DFT results

zinc-blende SiGe [F-43m], Se on Si's site, an ordered alloy, charge +1, spin 1/2, about Td symmetry by HSE06 => summed spin population Σρ(Ge) 0.72 electrons, summed spin population Σρ(Se) 0.03 electrons, summed spin population Σρ(Si) 0.25 electrons
Ge, N–vacancy pair, experimental lattice parameters, q = -2, S = 1/2, approximately Cs symmetry by PBEsol on HSE06 geometries (remark: probably depends on the cell's size; sensitive to the k-mesh) => summed spin population Σρ(Ge) 0.99 electrons, summed spin population Σρ(N) 0.01 electrons
rutile GeO2 [P42/mnm], Ir on Ge's site, charge +1, spin 1, about D2h symmetry by HSE06 => summed spin population Σρ(Ge) 0.00 electrons, summed spin population Σρ(Ir) 1.16 electrons, summed spin population Σρ(O) 0.84 electrons